DFT results

crystal & space group & system & method & theoretical smallest direct gap [eV] \\
\hline
Ba$_{4}$SbScSe$_{10}$Y$_{2}$ & Cm, No. 8 & - & optB88-vdW & 1.383 \\
B$_{6}$N$_{5}$P & P$\bar{6}$2m, No. 189 & at 6 GPa & rSCAN & 0.851 \\